orthorhombic TiSi(210) deposited on monoclinic TaON(100) by r2SCAN+rVV10 with HSE06 band edges (remark: this method failed a lab check: a barrier's change between two metals on one substrate) -> electron barrier height 0.342 eV, hole barrier height 2.73 eV
InSe(0001) [P63/mmc]/orthorhombic KCuO2(010) interface by r2SCAN+rVV10 -> interface separation energy 0.158 J m⁻², shortest interatomic distance across the interface 3.26 Å, interface dipole Δ 1.08 eV
β-Al0.25In0.5Ga1.25O3/β-Al0.25Ga1.75O3 on β-Ga2O3(010) by a dielectric-dependent hybrid+SOC (remark: this method failed a lab check: barrier for holes) -> Ev(β-Al0.25In0.5Ga1.25O3) - Ev(β-Al0.25Ga1.75O3) 0.121 eV
Ni3Si on SiGe(110) by DFT (r2SCAN) -> interfacial energy per unit area (γ_int) 0.958 J m⁻²
cubic NbN(100)/tetragonal InGaP2(112) [zincblende (110)] interface by r2SCAN+rVV10 -> shortest interatomic distance across the interface 2.57 Å, interface dipole Δ -1.85 eV
Cmcm Al2TiO5(010) on Pm-3m BaSnO3(110) by r2SCAN+rVV10 with HSE06 band edges -> Ev(Al2TiO5) - Ev(BaSnO3) 0.124 eV, Ec(Al2TiO5) - Ec(BaSnO3) 2.26 eV
Ga0.1875In0.8125As/Hg0.0625Zn0.125Mg0.8125Se heterostructure on Ga0.1875In0.8125As(110) by HSE06+SOC -> Ev(In0.8125Ga0.1875As) - Ev(Hg0.0625Zn0.125Mg0.8125Se) 1.45 eV, theoretical band gap Eg of Ga0.1875In0.8125As 0.394 eV, theoretical band gap Eg of Hg0.0625Zn0.125Mg0.8125Se 2.79 eV
Im-3m Ta(110) on P-62m TaN(11-20) by r2SCAN+rVV10 -> shortest interatomic distance across the interface 2.03 Å
rhombohedral RbHoO2(0001)/6H SiC(0001)B interface by r2SCAN+rVV10 -> interface separation energy 0.582 J m⁻², shortest interatomic distance across the interface 3.08 Å, interface dipole Δ -3.03 eV
B2 TiTc by DFT (r2SCAN) -> formation enthalpy -0.53 eV/atom
cubic Ni3Ge(100)/cubic TaN(100) interface by r2SCAN+rVV10 -> interface separation energy 3.63 J m⁻², shortest interatomic distance across the interface 2.08 Å, contact potential difference 1.86 eV
Im-3m Na(110) on Pm-3n V3Sn(100), fit 4 by r2SCAN+rVV10 -> interface separation energy 1.21 J m⁻², shortest interatomic distance across the interface 3.09 Å, contact potential difference -1.48 eV